| Formula | Space group | Theory | Remark | Result |
|---|---|---|---|---|
| ordered Cd0.2Zn0.8S | P3m1, trigonal | r2SCAN | signs depend on the cell's orientation | electrons' part of the Pockels coefficient (r33) -1.64 pm/V; electrons' part of the Pockels coefficient (r51) 0.66 pm/V; electrons' part of the Pockels coefficient (r13) 0.69 pm/V; electrons' part of the Pockels coefficient (r22) 0.13 pm/V |
| RbPbIO6 | P6322, hexagonal | r2SCAN | signs depend on the cell's orientation | electrons' part of the Pockels coefficient (r41) 0.00 pm/V |
| ordered inverse spinel magnesium gallium oxide | P4122, tetragonal | r2SCAN | signs depend on the cell's orientation | electrons' part of the Pockels coefficient (r41) 0.00 pm/V |
| Zr3O3N2 | Cm | r2SCAN | signs depend on the cell's orientation | electrons' part of the Pockels coefficient (r23) -0.43 pm/V; electrons' part of the Pockels coefficient (r53) 0.85 pm/V; electrons' part of the Pockels coefficient (r31) 0.83 pm/V; electrons' part of the Pockels coefficient (r62) -0.56 pm/V; electrons' part of the Pockels coefficient (r11) -0.44 pm/V; electrons' part of the Pockels coefficient (r42) -0.46 pm/V |
| CaAl2SiO6 | C2, monoclinic | r2SCAN | signs depend on the cell's orientation | electrons' part of the Pockels coefficient (r22) 0.22 pm/V; electrons' part of the Pockels coefficient (r43) -0.15 pm/V; electrons' part of the Pockels coefficient (r32) -0.15 pm/V; electrons' part of the Pockels coefficient (r63) -0.01 pm/V; electrons' part of the Pockels coefficient (r12) -0.01 pm/V; electrons' part of the Pockels coefficient (r41) -0.01 pm/V |
| Ga2SnO4 | Ama2, orthorhombic | r2SCAN | signs depend on the cell's orientation | electrons' part of the Pockels coefficient (r51) 0.46 pm/V; electrons' part of the Pockels coefficient (r42) 0.15 pm/V; electrons' part of the Pockels coefficient (r33) 1.27 pm/V; electrons' part of the Pockels coefficient (r13) 0.47 pm/V; electrons' part of the Pockels coefficient (r23) 0.16 pm/V |
| NaSnN | P63mc, hexagonal | r2SCAN and r2SCAN+rVV10 | signs depend on the cell's orientation | electrons' part of the Pockels coefficient (r51) 0.95 pm/V; electrons' part of the Pockels coefficient (r33) -1.20 pm/V; electrons' part of the Pockels coefficient (r13) 0.60 pm/V |
| gallium sesquiselenide | I41md, tetragonal | r2SCAN and r2SCAN+rVV10 | signs depend on the cell's orientation | electrons' part of the Pockels coefficient (r33) -1.39 pm/V; electrons' part of the Pockels coefficient (r13) 0.40 pm/V; electrons' part of the Pockels coefficient (r51) 0.43 pm/V |
| Ga2AlSb3 | I-4m2, tetragonal | r2SCAN and r2SCAN+rVV10 | signs depend on the cell's orientation | electrons' part of the Pockels coefficient (r13) -4.52 pm/V; electrons' part of the Pockels coefficient (r51) -4.53 pm/V |
| BaBi(SeO3)2Cl | Cmc21, orthorhombic | r2SCAN | signs depend on the cell's orientation | electrons' part of the Pockels coefficient (r33) -1.76 pm/V; electrons' part of the Pockels coefficient (r51) 0.39 pm/V; electrons' part of the Pockels coefficient (r42) 0.51 pm/V; electrons' part of the Pockels coefficient (r23) 0.52 pm/V; electrons' part of the Pockels coefficient (r13) 0.35 pm/V |
| sodium nitrite | Imm2, orthorhombic | r2SCAN | signs depend on the cell's orientation | electrons' part of the Pockels coefficient (r23) -2.21 pm/V; electrons' part of the Pockels coefficient (r42) -2.85 pm/V; electrons' part of the Pockels coefficient (r33) -2.28 pm/V; electrons' part of the Pockels coefficient (r51) -0.64 pm/V; electrons' part of the Pockels coefficient (r13) -0.73 pm/V |
| α-trisilicon tetranitride | P31c, trigonal | r2SCAN | signs depend on the cell's orientation | electrons' part of the Pockels coefficient (r51) 0.11 pm/V; electrons' part of the Pockels coefficient (r13) 0.11 pm/V; electrons' part of the Pockels coefficient (r33) -0.11 pm/V; electrons' part of the Pockels coefficient (r11) -0.08 pm/V |